We ran DFT-LDA on a (001)-oriented slab of HfC (~12 Å thick, outermost Hf replaced by Nb) and found that its density of states N(E) averaged over approximately E_F ± 0.2 eV is 0.164 states/eV per atom.